1. C on O's site near the interface of amorphous HfO2 on amorphous InGaZn4O7, 6.2 Å into the amorphous InGaZn4O7 from interface 1: HISS (remark: one site in one model; one charge is only metastable; the glass itself may hold the carrier; includes a wider rearrangement of the stack; an unsure charge correction; the same calculation in HSE06 missed its lab check) +6/+4 CTL referenced to the VBM of amorphous InGaZn$_4$O$_7$ 3.47 eV